DFT results

Formula  Symmetry  Case  Method  Result
Na4AgCl5 (100)  Immm, orthorhombic  slab thickness = 8.0 Å  PBE  average nearest-neighbor distance 2.682 Å; film thickness t from the outermost nuclear positions 6.337 Å; shortest nearest-neighbor distance 2.606 Å
InGaP2 (110)  Pmn21, orthorhombic  slab thickness = 10.7 Å  PBEsol  average nearest-neighbor distance 2.407 Å; film thickness t from the outermost nuclear positions 9.850 Å; shortest nearest-neighbor distance 2.271 Å
GaAlNP (11-20)  P3m1, trigonal  slab thickness = 5.3 Å  PBEsol  average nearest-neighbor distance 1.974 Å; film thickness t from the outermost nuclear positions 4.316 Å; shortest nearest-neighbor distance 1.803 Å
PdPb4 (110)  Ccce, orthorhombic  slab thickness = 8.8 Å  PBEsol  average nearest-neighbor distance 2.783 Å; film thickness t from the outermost nuclear positions 7.683 Å; shortest nearest-neighbor distance 2.758 Å
LaCN2Cl  P21/m  (010) surface, 8.0 Å film  PBEsol  average nearest-neighbor distance 1.784 Å; film thickness t from the outermost nuclear positions 6.821 Å; shortest nearest-neighbor distance 1.211 Å
β-LiPb (110)  -  slab thickness = 5.0 Å  PBEsol  average nearest-neighbor distance 3.018 Å; film thickness t from the outermost nuclear positions 2.750 Å; shortest nearest-neighbor distance 3.018 Å
wurtzite ZnO (10-10)  P63mc, hexagonal  slab thickness = 5.7 Å  r2SCAN  average nearest-neighbor distance 1.877 Å; film thickness t from the outermost nuclear positions 3.808 Å; shortest nearest-neighbor distance 1.855 Å
Co2B (101)  I4/mcm, tetragonal  slab thickness = 7.9 Å  PBEsol  average nearest-neighbor distance 2.050 Å; film thickness t from the outermost nuclear positions 6.721 Å; shortest nearest-neighbor distance 2.012 Å
As2Si3O9  P63/m, hexagonal  atomically thin sheet, 1 ML  PBE+D3(BJ)  average nearest-neighbor distance 1.659 Å; distance between the outermost atomic planes 4.406 Å; lattice parameter a 6.857 Å
Ni2PdSb4 (001)  C2/m, monoclinic  slab thickness = 10.6 Å  PBEsol  average nearest-neighbor distance 2.553 Å; film thickness t from the outermost nuclear positions 8.801 Å; shortest nearest-neighbor distance 2.425 Å
PdNiGaAs (100)  Pmn21, orthorhombic  slab thickness = 7.0 Å  r2SCAN  average nearest-neighbor distance 2.361 Å; film thickness t from the outermost nuclear positions 5.457 Å; shortest nearest-neighbor distance 2.261 Å
HfGeO4 (100)  I-4m2, tetragonal  slab thickness = 7.7 Å  PBE  average nearest-neighbor distance 1.876 Å; film thickness t from the outermost nuclear positions 6.181 Å; shortest nearest-neighbor distance 1.756 Å
Si3C2Ge (100)  Imm2, orthorhombic  slab thickness = 4.7 Å  PBEsol  average nearest-neighbor distance 1.954 Å; film thickness t from the outermost nuclear positions 4.417 Å; shortest nearest-neighbor distance 1.815 Å
Ti2Sb (001)  I4/mmm, tetragonal  slab thickness = 14.8 Å  PBE  average nearest-neighbor distance 2.781 Å; film thickness t from the outermost nuclear positions 11.82 Å; shortest nearest-neighbor distance 2.773 Å
Ta2TiC3 (110)  I4/mmm, tetragonal  slab thickness = 8.8 Å  PBEsol  average nearest-neighbor distance 2.108 Å; film thickness t from the outermost nuclear positions 6.697 Å; shortest nearest-neighbor distance 2.040 Å
HfTiO4 (001)  P21, monoclinic  slab thickness = 10.2 Å  PBEsol  average nearest-neighbor distance 1.933 Å; film thickness t from the outermost nuclear positions 9.815 Å; shortest nearest-neighbor distance 1.821 Å